Calculated properties

With DFT (PBEsol), we obtain for the band of the C-C stretch of CH3 bonded to C (mixed with the rock of CH3 bonded to C; skeletal bend at C bonded to three C and N; the highest in wavenumber of 3 such; 4 modes per cell) at the reacting site after the step O-H* + Mo(NtBu)2(NMe2)2 → O-Mo(NtBu)2(NMe2)* + HNMe2 on α-cristobalite SiO2(101) with 4.9 single silanols per nm² (1.6 nm² cell) (remark: not checked against measurements; the product may have lower forms) an infrared band strength per cell for out-of-plane polarisation of 14 km/mol.